First-principles data

| formula | space group | system | functional | bulk modulus B_0 [GPa] |
|---|---|---|---|---|
| InGaP₂ | P3m1 | (2+2) SL | GFN1-xTB (tight binding) | 71 |
| Au₂In₃ | P3̄m1 | - | PET-OMat-S (machine-learned potential) | 50 |
| Cs₂Zn₂AsP | P6̄m2 | (1+1) SL | PBEsol | 36 |
| HfCr2 | Fd-3m | - | PET-OMat-S (machine-learned potential) | 185 |
| ErVS₄ | I4₁/amd | - | SevenNet-l3i5 (machine-learned potential) | 64 |
| ScTiCuAl₃ | P3m1 | (1+1) SL | MACE-MPA-0 (machine-learned potential) | 88 |
| Hf₂ZnN | Cmcm | - | PET-OMat-S (machine-learned potential) | 151 |
| Y₄GePTe₂ | Cmmm | - | PET-MAD-S 1.6 (machine-learned potential) | 66 |
| HfZrTiRuN₄ | P2/m | (1+1) SL | PET-MAD-S 1.6 (machine-learned potential) | 248 |
| Y₆Ga₂CN | P4/mmm | (1+1) SL | PET-MAD-S 1.6 (machine-learned potential) | 95 |
| Ca₄Pt₄AlCd | Pmmn | (2+2) SL | PET-OMAD-S (machine-learned potential) | 81 |
| Rb2InGaAs2H2 | P3m1 | 1 + 1 superlattice | PET-OMAD-S (machine-learned potential) | 29 |
| Nb₄Co₆SiGe | P6̄m2 | (2+2) SL | MACE-MPA-0 (machine-learned potential) | 227 |
| Mn₂Co₂SiGe | P3̄m1 | (2+2) SL | PBEsol | 201 |
| Fe₂CuCo₂NiCdGa | Pmm2 | (1+1) SL | SevenNet-l3i5 (machine-learned potential) | 153 |
| InAl2NAs2 | P3m1 | - | PET-MAD-S 1.6 (machine-learned potential) | 82 |